Simulation summary

| Compound | System | Method | Remark | 0 K thermochemical threshold energy [eV] |
|---|---|---|---|---|
| reaction C2F3Cl(g) + e⁻ → CFCl⁺(g) + CF2⁻(g) + e⁻ | parent molecule: chlorotrifluoroethylene | PBE0-D3(BJ)//ωB97X-D3(BJ) | not checked against measurements | 13.43 |
| the gas-phase dissociative electron attachment e⁻ + SiF3(OSiMe3) → SiF3⁻ + OSiMe3 | - | PBE0-D3(BJ)//ωB97X-D3(BJ) | not checked against measurements | 3.72 |